Calculated properties

AgCuY2Sr2O8 (Amm2)
functional: MACE-MPA-0 (machine-learned potential)
formation energy per atom: -2.18 eV/atom

C52H46S4 (P-1)
functional: TM
remark: doubtful: it includes the strain energy of another functional's geometry
formation energy per atom: -0.01 eV/atom

AlLi2BSe4 (I-4)
functional: GGA-PBEsol
formation energy per atom: -0.79 eV/atom

AlIrTcTa (P4_2/mmc)
functional: PET-OMAD-S (machine-learned potential)
formation energy per atom: -0.63 eV/atom

Ag3Ti4 (I4/mmm)
functional: r²SCAN
formation energy per atom: -0.06 eV/atom

TaNaO2 (P6_3/mmc)
functional: vdW-DF-C09
formation energy per atom: -2.57 eV/atom

ordered Sn0.75Ge0.25 (I-42d)
functional: rVV10
formation energy per atom: 0.08 eV/atom

CrB3 (R-3m)
functional: PET-OMat-S (machine-learned potential)
formation energy per atom: -0.26 eV/atom

AuSrO2 (P4/mmm)
functional: r²SCAN
formation energy per atom: -1.63 eV/atom

Sr2CN2Cl2 (P-3m1)
functional: HSE
formation energy per atom: -1.61 eV/atom

SnW3 (Pm-3n)
functional: HSE
formation energy per atom: 0.40 eV/atom

NbTiC (P3m1), P3m1 order with 25% unlike pairs
functional: r2SCAN+rVV10
remark: doubtful: it includes the strain energy of another functional's geometry
formation energy per atom: -0.67 eV/atom